Calculated properties

* Ta5W2C7 (R-3m): PET-OMat-S (machine-learned potential) isotropic shear modulus μ (Hill approximation) 167.6 GPa, VRH-averaged elastic modulus E 428.7 GPa, C<sub>11</sub> 539.5 GPa, C<sub>12</sub> 202.6 GPa, C<sub>13</sub> 227.4 GPa, C<sub>33</sub> 513.6 GPa